Relaxed structures from a DFT study of interstitial H in amorphous SnO2

They can include metastable forms and reference structures, such as a clean host or a free molecule. Learned potentials proposed many of the starting structures, and made any amorphous part.

A periodic cell (1 H, 104 O and 52 Sn atoms, charge +1), relaxed in r2SCAN:
157
Lattice="12.5653 0 0 0 12.5653 0 0 0 12.5653" pbc="T T T"
O 7.316 5.604 0.014
Sn 4.669 12.081 0.045
O 12.549 0.939 0.083
O 9.069 8.076 0.145
O 12.06 8.322 0.099
Sn 4.58 8.279 0.153
O 10.85 10.565 0.155
O 6.504 8.831 0.281
Sn 8.221 2.281 0.396
Sn 1.046 7.096 0.504
Sn 1.969 1.344 0.569
O 1.854 3.384 0.794
O 3.863 10.127 0.769
O 9.761 0.792 1.009
Sn 0.146 10.19 0.993
O 8.32 10.898 1.007
O 3.865 1.317 1.209
Sn 10.44 4.709 1.204
O 12.282 5.767 1.49
O 2.344 5.836 1.609
O 7.035 1.293 1.684
O 8.568 3.815 1.74
O 5.421 5.036 1.749
Sn 7.973 8.872 1.684
O 11.705 3.301 1.779
O 1.309 8.729 1.844
Sn 11.514 1.3 1.863
O 5.358 11.925 1.921
O 4.239 7.89 2.145
Sn 7.395 5.394 2.165
Sn 0.937 4.403 2.258
O 1.986 11.241 2.334
O 0.97 1.206 2.38
O 9.571 6.121 2.363
Sn 7.4 12.017 2.377
Sn 3.062 9.56 2.614
O 11.902 11.33 2.564
O 9.775 8.942 2.74
Sn 4.009 5.995 2.767
O 7.144 7.305 2.76
Sn 4.846 1.056 2.92
O 7.037 10.085 3.046
O 9.112 12.022 3.506
O 11.217 1.564 3.822
Sn 10.419 7.233 3.828
Sn 10.484 10.566 3.785
Sn 1.475 12.488 3.792
O 12.36 7.046 3.88
O 5.369 2.587 3.99
O 0.905 3.496 3.966
O 3.293 0.664 4.22
O 7.641 5.099 4.206
O 2.563 5.545 4.158
O 6.364 12.493 4.169
O 8.3 2.264 4.299
O 4.137 10.394 4.26
O 2.458 8.505 4.351
O 5.079 5.795 4.521
O 10.553 4.667 4.653
Sn 6.18 10.266 4.828
Sn 9.662 0.895 4.862
Sn 6.861 6.758 5.064
O 10.83 9.09 5.089
O 1.05 10.968 5.102
Sn 1.324 7.009 5.162
O 8.916 7.278 5.217
Sn 6.57 1.666 5.36
Sn 12.137 3.667 5.365
Sn 8.836 3.982 5.411
O 5.96 8.419 5.445
O 10.896 11.877 5.353
O 1.098 0.937 5.675
O 8.133 10.253 5.742
Sn 3.805 4.835 5.764
Sn 2.73 9.98 5.777
O 0.297 5.532 6.115
O 2.789 3.202 6.164
Sn 3.196 1.226 6.284
O 10.121 2.43 6.26
O 7.08 3.38 6.299
O 8.203 0.568 6.369
Sn 9.384 8.82 6.525
Sn 12.519 12.095 6.529
O 5.125 1.311 6.618
O 2.851 6.427 6.561
O 5.915 11.193 6.574
O 1.318 8.571 6.679
O 3.144 11.749 6.875
O 6.479 6.154 6.994
O 12.532 3.195 7.226
O 8.915 4.867 7.295
O 3.878 9.257 7.282
O 4.73 4.489 7.516
O 10.956 7.736 7.488
Sn 7.745 11.47 7.513
O 12.233 10.57 7.728
O 11.261 0.374 7.853
O 8.321 7.707 7.916
O 9.385 10.252 7.932
Sn 0.506 4.941 8.041
Sn 9.624 1.666 8.095
Sn 6.897 4.174 8.108
Sn 2.843 7.683 8.148
Sn 4.725 10.954 8.164
O 3.104 1.595 8.415
Sn 0.012 8.666 8.373
Sn 9.752 6.355 8.459
O 0.989 6.826 8.611
Sn 6.347 7.422 8.599
O 6.303 9.628 8.807
O 6.285 12.27 8.837
O 7.991 2.503 8.875
Sn 3.783 3.428 8.869
O 8.932 12.493 8.872
O 11.358 5.223 9.026
Sn 10.698 11.304 9.041
O 4.421 7.127 9.136
O 5.648 2.843 9.212
O 1.961 4.235 9.214
O 1.836 9.064 9.312
O 0.868 0.286 9.619
O 10.723 2.395 9.587
O 6.409 5.412 9.629
O 3.422 11.239 9.669
O 8.906 5.129 9.938
O 11.528 9.617 9.884
Sn 2.808 0.534 10.111
Sn 6.598 1.302 10.137
O 9.947 7.52 10.212
O 7.146 7.767 10.463
Sn 10.603 4.16 10.623
Sn 12.194 1.388 10.661
O 10.842 12.403 10.736
H 4.435 6.696 10.838
O 3.905 4.103 10.87
Sn 6.767 9.722 10.902
O 8.847 10.3 10.885
O 4.754 0.888 10.961
O 4.612 9.289 10.954
Sn 2.583 9.811 11.029
O 12.453 3.398 11.086
O 2.103 2.097 11.198
Sn 1.839 4.12 11.361
Sn 8.581 6.589 11.392
O 8.13 0.841 11.468
Sn 5.779 4.709 11.462
O 1.086 5.88 11.51
Sn 10.52 8.949 11.517
O 6.701 2.962 11.738
O 6.296 11.465 11.667
O 4.758 6.465 11.756
O 0.946 10.53 11.806
O 10.374 5.676 12.042
O 2.605 8.063 12.103
Sn 9.382 11.886 12.116
O 2.727 12.279 12.056
O 9.9 3.147 12.227

A periodic cell (1 H, 104 O and 52 Sn atoms, charge +1), relaxed in HSE06:
157
Lattice="12.5653 0 0 0 12.5653 0 0 0 12.5653" pbc="T T T"
O 7.304 5.61 0.012
Sn 4.673 12.064 0.032
O 12.559 0.97 0.054
O 9.069 8.077 0.145
O 12.064 8.308 0.073
O 10.848 10.555 0.117
Sn 4.567 8.286 0.175
O 6.496 8.819 0.277
Sn 8.231 2.282 0.368
Sn 1.056 7.088 0.51
Sn 1.974 1.332 0.556
O 1.837 3.368 0.784
O 3.88 10.123 0.816
O 9.793 0.78 0.954
Sn 0.117 10.136 0.99
O 8.324 10.898 1.004
O 3.843 1.29 1.229
Sn 10.432 4.733 1.22
O 12.288 5.78 1.494
O 2.344 5.816 1.638
O 7.112 1.288 1.671
O 8.565 3.845 1.703
Sn 7.965 8.875 1.677
Sn 11.513 1.33 1.814
O 11.696 3.321 1.762
O 5.423 5.052 1.795
O 1.307 8.712 1.841
O 5.39 11.956 1.884
Sn 0.928 4.4 2.224
Sn 7.387 5.393 2.178
O 4.21 7.877 2.156
O 0.953 1.167 2.353
O 9.595 6.115 2.404
O 1.995 11.232 2.382
Sn 7.411 12.019 2.371
Sn 3.05 9.557 2.627
O 11.903 11.219 2.561
O 7.168 7.3 2.737
Sn 4.005 5.996 2.795
O 9.753 8.946 2.75
Sn 4.819 1.016 2.931
O 7.032 10.091 3.033
O 9.107 12.011 3.509
O 11.2 1.5 3.752
Sn 10.399 7.271 3.841
Sn 10.472 10.565 3.787
Sn 1.471 12.495 3.799
O 5.395 2.551 3.939
O 0.877 3.532 3.942
O 12.327 7.049 3.945
O 6.356 12.484 4.15
O 3.282 0.66 4.228
O 7.659 5.106 4.219
O 2.566 5.6 4.196
O 8.317 2.283 4.3
O 4.149 10.377 4.269
O 2.43 8.546 4.365
O 5.078 5.768 4.545
O 10.559 4.652 4.704
Sn 9.666 0.903 4.838
Sn 6.186 10.252 4.817
Sn 6.859 6.733 5.092
O 10.788 9.101 5.097
O 1.06 10.989 5.123
Sn 1.326 7.049 5.174
O 8.908 7.279 5.231
Sn 6.577 1.669 5.324
O 10.895 11.889 5.345
Sn 12.192 3.776 5.388
Sn 8.843 3.971 5.431
O 5.968 8.402 5.398
O 1.107 0.926 5.684
O 8.125 10.238 5.739
Sn 3.783 4.863 5.791
Sn 2.74 10.01 5.781
O 2.808 3.197 6.095
O 0.336 5.574 6.158
O 8.18 0.554 6.305
Sn 3.209 1.235 6.284
O 10.102 2.404 6.27
O 7.082 3.374 6.293
Sn 9.361 8.814 6.539
Sn 12.506 12.102 6.519
O 5.135 1.302 6.573
O 2.855 6.461 6.58
O 5.925 11.146 6.579
O 1.313 8.586 6.689
O 3.176 11.762 6.872
O 6.469 6.156 7.013
O 12.528 3.251 7.229
O 8.899 4.87 7.309
O 3.858 9.273 7.285
O 4.714 4.471 7.52
O 10.936 7.744 7.511
Sn 7.75 11.498 7.465
O 12.223 10.579 7.721
O 11.282 0.379 7.863
O 8.31 7.697 7.927
O 9.359 10.26 7.925
Sn 9.641 1.678 8.096
Sn 6.894 4.16 8.099
Sn 0.506 4.97 8.086
Sn 2.838 7.706 8.157
Sn 4.739 10.944 8.169
O 3.122 1.616 8.418
Sn 0.004 8.679 8.363
Sn 9.737 6.355 8.476
O 0.985 6.851 8.626
Sn 6.337 7.408 8.622
O 6.255 9.589 8.842
O 6.303 12.256 8.819
O 8.943 12.505 8.815
O 7.991 2.493 8.854
Sn 3.797 3.435 8.898
O 11.348 5.231 9.04
Sn 10.687 11.304 9.016
O 4.412 7.138 9.135
O 5.657 2.833 9.203
O 1.975 4.246 9.217
O 1.824 9.072 9.318
O 0.891 0.316 9.638
O 10.716 2.401 9.594
O 6.412 5.397 9.616
O 3.424 11.243 9.658
O 11.505 9.616 9.864
O 8.917 5.133 9.958
Sn 2.828 0.538 10.106
Sn 6.605 1.294 10.116
O 9.94 7.51 10.226
O 7.15 7.752 10.469
Sn 12.178 1.378 10.644
Sn 10.608 4.16 10.636
O 10.825 12.397 10.708
O 4.777 0.869 10.95
O 3.922 4.121 10.868
H 4.423 6.696 10.869
Sn 6.756 9.701 10.905
O 8.825 10.289 10.887
O 12.468 3.385 11.046
O 4.581 9.302 10.989
Sn 2.573 9.805 11.028
O 2.166 2.103 11.207
O 8.12 0.831 11.447
Sn 1.846 4.101 11.359
Sn 5.796 4.718 11.448
Sn 8.582 6.587 11.407
O 1.115 5.855 11.543
Sn 10.511 8.947 11.504
O 6.711 2.974 11.727
O 6.282 11.434 11.659
O 4.769 6.472 11.772
O 0.973 10.529 11.851
O 2.748 12.278 12.043
O 10.366 5.663 12.054
O 2.6 8.067 12.117
Sn 9.372 11.872 12.101
O 9.908 3.144 12.223

A periodic cell (1 H, 104 O and 52 Sn atoms, charge -1), relaxed in r2SCAN:
157
Lattice="12.5653 0 0 0 12.5653 0 0 0 12.5653" pbc="T T T"
O 10.687 10.426 0.004
O 0.001 0.861 0.109
O 7.212 5.604 0.102
Sn 4.5 8.042 0.063
Sn 4.644 12.088 0.076
O 6.395 8.73 0.202
Sn 8.161 2.202 0.39
Sn 0.991 7.084 0.545
O 3.808 10.079 0.544
Sn 1.992 1.365 0.642
Sn 12.551 10.13 0.729
O 1.846 3.419 0.806
O 9.708 0.714 0.926
Sn 10.317 4.615 0.995
O 8.206 10.837 0.958
O 3.915 1.373 1.255
O 12.115 5.692 1.314
Sn 7.905 8.79 1.576
O 7 1.217 1.729
O 11.6 3.205 1.658
O 8.522 3.74 1.698
Sn 11.485 1.167 1.81
O 1.215 8.868 1.754
O 2.137 5.91 1.938
O 5.314 11.869 1.95
O 5.376 4.928 2.134
Sn 0.735 4.344 2.187
Sn 7.371 5.363 2.173
O 9.483 6.086 2.169
O 4.164 7.932 2.151
O 11.886 11.352 2.297
O 0.983 1.275 2.419
O 2.239 11.417 2.406
Sn 7.372 11.92 2.417
Sn 3.048 9.623 2.536
O 9.776 8.946 2.555
O 7.131 7.285 2.803
Sn 5.009 1.135 2.918
Sn 3.956 6.071 2.925
O 7.03 9.986 3.079
O 9.136 11.989 3.461
O 12.325 7.006 3.614
Sn 10.386 7.214 3.57
Sn 10.56 10.586 3.606
O 11.225 1.418 3.73
Sn 1.645 0.068 3.84
O 5.529 2.635 4.044
O 0.938 3.747 4.008
O 10.585 4.483 4.23
O 7.701 5.031 4.202
O 2.329 8.656 4.243
O 6.42 12.532 4.177
O 3.417 0.869 4.258
O 8.351 2.222 4.333
O 4.255 10.259 4.305
O 2.667 5.91 4.558
O 5.137 6 4.748
Sn 9.722 0.845 4.87
O 10.989 9.108 4.856
Sn 6.242 10.204 4.911
O 9.015 7.389 5.031
Sn 7.05 6.682 5.115
Sn 1.118 7.226 5.053
O 1.135 11.075 5.079
O 10.979 11.814 5.277
Sn 8.98 3.955 5.361
Sn 12.099 3.966 5.378
Sn 6.659 1.725 5.452
O 1.153 1.054 5.668
O 8.207 10.307 5.7
Sn 2.754 9.983 5.801
O 6.319 8.378 5.853
Sn 3.879 5.211 6.128
O 0.09 5.846 6.088
O 10.221 2.393 6.238
Sn 3.252 1.381 6.312
Sn 9.608 8.949 6.351
O 8.301 0.557 6.454
O 3.061 3.385 6.49
O 7.401 3.356 6.548
O 6.009 11.326 6.528
Sn 0.015 12.162 6.485
O 1.299 8.604 6.563
O 5.189 1.398 6.677
O 9.812 5.114 6.739
O 3.127 11.953 6.837
O 0.18 3.411 7.113
O 7.011 5.995 7.103
O 2.503 6.037 7.296
O 3.953 9.537 7.272
O 11.12 7.909 7.388
Sn 7.777 11.405 7.604
O 4.933 4.651 7.745
O 8.543 7.888 7.694
O 11.235 0.363 7.765
O 9.601 10.38 7.761
O 12.483 10.696 7.809
Sn 9.542 1.601 8.046
Sn 0.656 5.15 7.984
O 4.717 7.249 7.973
Sn 6.546 7.842 8.048
Sn 4.677 11.226 8.058
Sn 9.939 6.421 8.219
Sn 0.189 8.752 8.347
Sn 6.942 4.216 8.379
O 3.126 1.578 8.477
O 6.519 9.878 8.672
Sn 3.745 3.454 8.812
O 6.237 12.408 8.804
O 0.84 6.949 8.897
Sn 2.989 7.295 8.916
O 8.019 2.469 9.044
O 11.444 5.253 9.012
Sn 10.827 11.331 9.027
O 8.945 12.435 8.952
O 5.611 2.829 9.223
O 1.875 4.148 9.262
O 2.034 9.08 9.307
O 10.776 2.353 9.45
O 8.854 5.048 9.398
O 0.816 0.299 9.622
O 11.477 9.554 9.831
O 3.499 11.295 9.751
O 6.52 5.276 10.12
O 9.757 7.396 10.061
O 7.026 7.776 10.122
Sn 2.752 0.543 10.165
Sn 6.507 1.323 10.183
H 3.338 6.376 10.284
Sn 10.521 4.11 10.412
Sn 12.178 1.407 10.709
O 4.576 8.976 10.77
Sn 6.665 9.634 10.83
O 8.72 10.222 10.818
O 10.83 12.401 10.755
O 3.818 3.964 10.882
O 4.69 0.917 11.045
Sn 8.228 6.4 11.073
Sn 2.662 9.848 11.085
O 1.959 2.054 11.248
O 12.331 3.402 11.156
Sn 1.776 4.088 11.34
Sn 10.345 8.781 11.371
O 7.988 0.749 11.499
O 1.087 5.85 11.59
O 6.137 11.361 11.568
Sn 5.548 4.636 11.744
O 0.922 10.556 11.65
O 10.061 5.562 11.803
O 6.556 2.886 11.889
Sn 9.274 11.809 12.026
O 9.774 3.069 12.06
O 2.502 8.062 12.11
O 2.687 12.306 12.138
O 4.435 6.103 12.432
O 8.867 7.94 12.513
O 11.974 8.245 12.538

A periodic cell (1 H, 104 O and 52 Sn atoms, charge -1), relaxed in HSE06:
157
Lattice="12.5653 0 0 0 12.5653 0 0 0 12.5653" pbc="T T T"
O 0.003 0.899 0.088
O 7.255 5.608 0.088
Sn 4.511 8.072 0.07
Sn 4.64 12.082 0.073
O 6.399 8.771 0.192
Sn 8.163 2.223 0.392
Sn 1.006 7.092 0.527
Sn 1.996 1.364 0.628
O 3.81 10.082 0.567
Sn 12.545 10.106 0.727
O 1.834 3.41 0.791
O 9.739 0.725 0.902
Sn 10.326 4.641 1.007
O 8.212 10.863 0.976
O 3.9 1.36 1.268
O 12.142 5.713 1.309
Sn 7.902 8.821 1.56
O 7.042 1.22 1.726
O 11.611 3.239 1.657
O 8.529 3.777 1.689
O 1.218 8.85 1.734
Sn 11.492 1.213 1.786
O 2.168 5.91 1.916
O 5.332 11.899 1.929
Sn 0.76 4.371 2.152
O 5.406 4.983 2.153
Sn 7.396 5.399 2.181
O 9.526 6.082 2.215
O 4.16 7.938 2.156
O 11.893 11.293 2.293
O 0.98 1.233 2.395
O 2.243 11.398 2.445
Sn 7.366 11.934 2.438
O 9.763 8.985 2.547
Sn 3.035 9.612 2.53
O 7.17 7.314 2.733
Sn 4.999 1.132 2.921
Sn 3.971 6.088 2.932
O 7.021 10.005 3.091
O 9.123 11.985 3.486
Sn 10.344 7.296 3.577
Sn 10.559 10.61 3.605
O 11.208 1.377 3.697
O 12.266 7.029 3.657
Sn 1.647 0.069 3.847
O 5.529 2.637 4.018
O 0.98 3.756 3.951
O 6.405 0.013 4.16
O 7.741 5.049 4.217
O 2.285 8.685 4.229
O 3.418 0.848 4.256
O 8.364 2.232 4.347
O 10.624 4.376 4.282
O 4.264 10.207 4.315
O 2.674 5.972 4.544
O 5.135 5.944 4.784
Sn 9.719 0.849 4.873
O 10.921 9.127 4.858
Sn 6.233 10.124 4.925
Sn 1.103 7.242 5.035
O 8.975 7.399 5.036
O 1.149 11.084 5.101
Sn 7.042 6.599 5.229
Sn 12.195 3.964 5.346
O 10.983 11.828 5.275
Sn 6.66 1.744 5.424
Sn 9.012 3.935 5.386
O 1.137 1.033 5.659
O 8.17 10.268 5.724
Sn 2.745 9.981 5.782
O 6.31 8.319 5.876
Sn 3.825 5.129 6.09
O 0.136 5.828 6.075
O 2.976 3.354 6.231
Sn 3.279 1.399 6.296
O 10.191 2.354 6.277
O 8.284 0.536 6.433
Sn 9.57 8.925 6.367
O 7.396 3.368 6.537
O 1.289 8.594 6.549
O 5.992 11.288 6.511
Sn 0.005 12.161 6.486
O 5.207 1.422 6.657
O 9.734 5.162 6.744
O 3.145 11.99 6.837
O 0.168 3.416 7.108
O 6.967 5.967 7.185
O 2.521 5.994 7.308
O 3.918 9.552 7.262
O 11.098 7.906 7.395
Sn 7.754 11.403 7.574
O 4.873 4.546 7.706
O 8.522 7.848 7.703
O 11.234 0.341 7.785
O 9.572 10.366 7.756
O 12.468 10.689 7.798
Sn 0.662 5.139 7.982
Sn 4.66 11.227 8.038
Sn 9.532 1.576 8.055
O 4.72 7.261 8.052
Sn 6.539 7.834 8.112
Sn 9.942 6.41 8.243
Sn 0.18 8.75 8.327
Sn 6.924 4.185 8.379
O 3.14 1.638 8.478
O 6.522 9.871 8.681
O 6.218 12.399 8.783
Sn 3.772 3.467 8.939
O 0.828 6.946 8.856
Sn 2.966 7.27 8.91
O 8.924 12.416 8.926
O 8.002 2.448 9.016
O 11.447 5.231 9.002
Sn 10.797 11.31 9.012
O 5.628 2.829 9.283
O 1.889 4.158 9.273
O 2.019 9.054 9.308
O 8.877 5.044 9.449
O 10.742 2.339 9.472
O 0.838 0.333 9.629
O 3.478 11.303 9.726
O 11.468 9.552 9.815
O 6.522 5.274 10.092
O 9.769 7.4 10.069
Sn 2.766 0.555 10.154
Sn 6.515 1.288 10.182
O 7.041 7.785 10.156
H 3.288 6.392 10.305
Sn 10.528 4.107 10.425
Sn 12.155 1.389 10.689
O 10.817 12.387 10.73
O 4.577 9.015 10.792
Sn 6.667 9.652 10.832
O 8.714 10.235 10.838
O 3.825 4.01 10.93
O 4.702 0.906 11.036
O 12.342 3.377 11.122
Sn 8.261 6.409 11.082
Sn 2.659 9.838 11.064
O 2.018 2.068 11.251
Sn 1.76 4.077 11.345
Sn 10.347 8.793 11.369
O 7.998 0.764 11.496
O 1.106 5.842 11.599
O 6.132 11.374 11.563
Sn 5.592 4.665 11.743
O 0.95 10.551 11.682
O 10.094 5.565 11.815
O 6.557 2.907 11.915
Sn 9.277 11.817 12.036
O 9.775 3.091 12.076
O 2.519 8.068 12.108
O 2.701 12.317 12.126
O 4.51 6.146 12.421
O 8.883 7.957 12.514
O 11.982 8.247 12.517
O 10.697 10.432 12.549

A periodic cell (104 O and 52 Sn atoms), relaxed in r2SCAN:
156
Lattice="12.5653 0 0 0 12.5653 0 0 0 12.5653" pbc="T T T"
O 8.887 7.946 0.003
O 10.704 10.45 0.036
O 0.001 0.931 0.083
O 7.269 5.603 0.141
Sn 4.515 8.121 0.07
Sn 4.62 12.098 0.109
O 4.514 6.137 0.162
O 6.418 8.772 0.237
Sn 8.173 2.219 0.423
Sn 0.987 7.098 0.44
Sn 1.996 1.426 0.612
O 3.783 10.095 0.585
O 1.845 3.466 0.789
Sn 0.01 10.148 0.753
O 9.724 0.736 0.97
Sn 10.364 4.646 1.034
O 8.216 10.847 1.014
O 3.906 1.394 1.281
O 12.142 5.742 1.319
Sn 7.92 8.787 1.626
O 11.653 3.255 1.686
O 8.597 3.734 1.737
O 2.157 5.94 1.715
O 1.228 8.833 1.719
O 6.997 1.247 1.766
Sn 11.505 1.232 1.816
O 5.524 4.689 2.046
O 5.296 11.898 1.982
O 4.204 7.946 2.143
Sn 0.793 4.432 2.21
Sn 7.457 5.34 2.228
O 9.559 6.079 2.272
O 11.903 11.34 2.333
O 0.985 1.242 2.383
O 2.207 11.36 2.44
Sn 4.07 5.963 2.549
Sn 3.028 9.575 2.535
Sn 7.334 11.93 2.455
O 9.803 8.93 2.591
O 7.131 7.261 2.798
Sn 4.997 1.18 2.956
O 7.004 9.981 3.12
O 9.106 11.969 3.493
Sn 10.557 10.582 3.618
Sn 10.485 7.231 3.66
Sn 1.608 0.056 3.826
O 11.231 1.405 3.756
O 12.422 6.903 3.772
O 0.983 3.571 3.933
O 2.771 5.568 4.113
O 6.39 0.048 4.195
O 5.423 2.688 4.155
O 3.395 0.811 4.278
O 10.677 4.412 4.34
O 7.775 5.025 4.259
O 2.355 8.607 4.263
O 4.249 10.252 4.329
O 8.331 2.239 4.364
O 5.227 5.943 4.566
Sn 9.687 0.837 4.868
O 10.97 9.098 4.893
Sn 6.213 10.108 4.952
Sn 1.423 7.003 5.068
O 9 7.387 5.058
O 1.088 11.069 5.08
Sn 7.038 6.646 5.168
O 10.931 11.802 5.304
Sn 12.229 3.756 5.36
Sn 9.038 3.94 5.415
Sn 6.642 1.751 5.492
O 1.125 1.025 5.691
Sn 3.956 4.912 5.736
Sn 2.731 10.034 5.744
O 8.148 10.263 5.737
O 6.222 8.304 5.951
O 0.361 5.606 6.084
Sn 3.236 1.342 6.317
O 10.197 2.34 6.27
O 2.883 3.334 6.292
Sn 9.566 8.921 6.376
O 8.26 0.541 6.466
O 2.933 6.5 6.48
O 5.952 11.276 6.538
Sn 12.529 12.145 6.502
O 7.41 3.372 6.586
O 1.409 8.619 6.642
O 5.164 1.401 6.714
O 9.753 5.13 6.824
O 3.146 11.864 6.851
O 0.037 3.271 7.212
O 6.913 5.997 7.197
O 3.93 9.414 7.256
O 11.108 7.853 7.405
O 4.843 4.591 7.56
Sn 7.749 11.402 7.6
O 8.478 7.875 7.729
O 11.218 0.349 7.814
O 9.555 10.35 7.784
O 12.405 10.654 7.793
Sn 0.517 5.023 8.035
Sn 9.516 1.585 8.072
Sn 2.96 7.753 8.081
Sn 4.698 11.175 8.11
Sn 6.464 7.786 8.181
Sn 9.866 6.437 8.278
Sn 6.923 4.222 8.412
Sn 0.125 8.721 8.364
O 3.108 1.64 8.456
O 1.107 6.88 8.571
O 6.44 9.864 8.704
Sn 3.775 3.51 8.834
O 4.674 7.177 8.763
O 6.234 12.406 8.815
Sn 10.78 11.309 9.047
O 8.918 12.417 8.963
O 7.991 2.456 9.071
O 11.439 5.358 9.107
O 1.941 4.255 9.199
O 5.603 2.866 9.253
O 1.941 9.102 9.282
O 10.739 2.373 9.462
O 8.844 5.04 9.466
O 0.838 0.325 9.623
O 3.465 11.296 9.719
O 11.459 9.531 9.847
O 9.745 7.416 10.101
Sn 2.768 0.575 10.156
Sn 6.517 1.328 10.211
O 6.506 5.295 10.168
O 7.057 7.818 10.202
Sn 10.508 4.117 10.46
Sn 12.158 1.409 10.682
O 4.609 9.104 10.835
O 10.825 12.398 10.761
O 3.828 4.145 10.883
Sn 6.68 9.685 10.888
O 8.731 10.252 10.854
O 4.688 0.929 11.034
Sn 2.644 9.816 11.041
O 12.366 3.414 11.077
Sn 8.241 6.418 11.13
O 2.037 2.129 11.219
Sn 1.779 4.146 11.326
Sn 10.331 8.804 11.415
O 8.018 0.773 11.524
O 1.005 5.892 11.451
O 6.158 11.424 11.621
O 0.94 10.559 11.66
Sn 5.575 4.667 11.84
O 10.085 5.58 11.843
O 6.566 2.897 11.907
O 2.545 8.028 12.029
O 9.811 3.071 12.097
Sn 9.287 11.832 12.082
O 2.68 12.35 12.133
O 11.978 8.275 12.518

A periodic cell (1 H, 104 O and 52 Sn atoms, charge +1), relaxed in r2SCAN:
157
Lattice="12.5653 0 0 0 12.5653 0 0 0 12.5653" pbc="T T T"
O 7.351 5.601 0.04
Sn 4.66 12.093 0.009
O 12.541 0.949 0.08
Sn 4.577 8.112 0.113
O 9.046 8.103 0.118
O 12.04 8.321 0.108
O 10.816 10.571 0.171
O 6.466 8.843 0.26
Sn 8.17 2.319 0.366
Sn 1.033 7.083 0.494
O 3.819 10.085 0.524
Sn 1.964 1.363 0.557
O 1.879 3.401 0.773
O 8.261 10.913 0.945
O 9.739 0.813 1.001
Sn 0.104 10.178 1.005
O 3.865 1.323 1.192
Sn 10.438 4.702 1.191
O 12.271 5.771 1.497
O 2.325 5.866 1.646
O 6.982 1.298 1.659
Sn 7.951 8.871 1.666
Sn 11.504 1.311 1.849
O 11.719 3.304 1.753
O 8.586 3.794 1.753
O 1.315 8.742 1.82
O 5.478 4.886 1.95
O 5.33 11.889 1.887
O 4.251 7.926 2.148
Sn 0.946 4.406 2.236
Sn 7.415 5.384 2.176
O 9.57 6.129 2.342
O 2.054 11.255 2.307
O 0.967 1.202 2.369
Sn 7.39 12.022 2.351
Sn 3.075 9.556 2.566
O 11.923 11.323 2.577
Sn 4.047 5.991 2.735
O 9.765 8.955 2.723
O 7.14 7.31 2.759
Sn 4.863 1.065 2.889
O 7.047 10.092 3.033
O 9.116 12.041 3.468
O 11.209 1.586 3.805
Sn 10.43 7.241 3.804
Sn 10.47 10.576 3.779
Sn 1.499 12.489 3.769
O 12.373 7.072 3.858
O 5.358 2.582 3.996
O 0.928 3.51 3.954
O 6.365 12.497 4.141
O 3.307 0.672 4.207
O 7.668 5.115 4.217
O 2.602 5.552 4.159
O 4.164 10.386 4.233
O 8.294 2.277 4.29
O 2.455 8.533 4.332
O 5.084 5.886 4.543
O 10.556 4.676 4.627
Sn 9.657 0.908 4.845
Sn 6.202 10.281 4.822
Sn 6.887 6.784 5.04
Sn 1.342 7.025 5.134
O 10.858 9.106 5.069
O 1.067 10.986 5.088
O 8.943 7.301 5.205
Sn 12.14 3.686 5.336
O 10.898 11.895 5.335
Sn 6.57 1.677 5.353
Sn 8.844 3.993 5.415
O 6.034 8.452 5.507
O 1.115 0.951 5.659
O 8.174 10.29 5.714
Sn 3.833 4.875 5.758
Sn 2.754 10.004 5.755
O 0.302 5.559 6.088
O 10.12 2.439 6.247
Sn 3.2 1.228 6.269
O 2.849 3.231 6.257
O 7.089 3.386 6.305
O 8.202 0.581 6.355
Sn 9.417 8.847 6.507
Sn 12.525 12.114 6.509
O 5.126 1.3 6.603
O 2.851 6.453 6.558
O 5.934 11.194 6.572
O 1.34 8.602 6.678
O 3.153 11.76 6.888
O 6.545 6.156 6.977
O 12.531 3.22 7.194
O 8.949 4.875 7.293
O 3.893 9.294 7.268
O 4.738 4.598 7.53
O 10.982 7.762 7.487
Sn 7.757 11.489 7.507
O 12.241 10.59 7.716
O 11.269 0.394 7.833
O 8.367 7.736 7.907
O 9.4 10.274 7.923
Sn 0.511 4.967 8.011
Sn 9.631 1.69 8.087
Sn 6.907 4.192 8.112
Sn 2.83 7.729 8.114
Sn 4.746 10.979 8.174
O 3.098 1.572 8.403
Sn 0.031 8.698 8.382
Sn 9.782 6.369 8.452
Sn 6.42 7.43 8.548
O 1.001 6.853 8.606
Sn 3.764 3.431 8.78
O 6.346 9.648 8.817
O 6.288 12.313 8.809
O 8.012 2.534 8.893
O 8.944 12.515 8.864
O 11.379 5.24 9.021
Sn 10.713 11.332 9.03
O 5.635 2.826 9.102
O 4.474 7.296 9.095
O 1.941 4.23 9.174
O 1.855 9.094 9.345
O 0.869 0.257 9.61
O 10.752 2.406 9.566
O 6.398 5.444 9.618
O 3.493 11.21 9.762
O 8.921 5.141 9.922
O 11.534 9.643 9.883
Sn 2.808 0.528 10.102
Sn 6.579 1.354 10.113
H 4.527 8.269 10.108
O 9.952 7.529 10.213
O 7.155 7.739 10.457
Sn 10.619 4.163 10.611
Sn 12.225 1.402 10.651
O 10.845 12.427 10.732
O 3.895 4.065 10.781
O 4.617 9.038 10.819
Sn 6.865 9.695 10.904
O 8.874 10.322 10.862
O 4.748 0.92 10.961
O 12.457 3.405 11.092
Sn 2.544 9.838 11.129
O 2.064 2.09 11.173
Sn 1.869 4.135 11.321
Sn 8.6 6.567 11.399
O 8.068 0.835 11.482
Sn 5.709 4.798 11.461
O 1.041 5.857 11.513
Sn 10.521 8.963 11.508
O 6.188 11.398 11.538
O 6.672 3.024 11.686
O 0.883 10.569 11.827
O 10.398 5.68 12.034
O 2.571 8.037 12.07
Sn 9.386 11.92 12.108
O 2.706 12.297 12.051
O 9.87 3.159 12.202
O 4.63 6.22 12.244
